{"formula": "amorphous HfO₂ with 6.7 OH/nm²", "case": "reaction [C3H4F3S]* + HfCl4 → Cl* + [C3H4F3S]HfCl3 at a full inhibitor layer of CF3C2H4SH (bound by CF3C2H4SH + OH* → C3H4SF3* + H2O; 3.3 per nm²), 1.19 nm² supercell", "xc": "HSE06-D3(BJ)//r²SCAN+rVV10", "remark": "not checked against measurements; in the adsorbed product the ligand only bridges to the surface; one patch of a glass that a learned potential made", "reaction energy from the separated reactants to the adsorbed products [eV]": -1.28}